DFT results

[PET-OMat-S (machine-learned potential)] Y3PTe2 (#164): formation energy = -1.50 eV per atom
[revTPSS] B3P2Sb (#156), +1.5% (0001) biaxial strain: volume = 14.0 Å³ per atom